{"compound": "triclinic InAlSe2(110)", "space_group": "P-1, triclinic", "system": "14.1 Å thick film", "method": "LDA", "valence band maximum below the vacuum level [eV]": 5.19}
{"compound": "orthorhombic Pt4NiCu11", "space_group": "Fmmm, orthorhombic", "system": "Mg_Cu (site 5 of 5), 1/22 substitution", "method": "PBEsol", "density of electronic states g(E) within roughly 0.4 eV on either side of the Fermi level [states/eV per atom]": 0.618}
{"compound": "Ru4Ir", "space_group": "R-3m", "system": "(10-11) surface, 4.6 Å film", "method": "r2SCAN", "density of electronic states g(E) within roughly 0.2 eV on either side of the Fermi level [states/eV per atom]": 1.197}
{"compound": "rhombohedral AgSb3", "space_group": "R-3m, rhombohedral", "method": "PET-OMAD-S (machine-learned potential)", "E_form [eV/atom]": 0.09}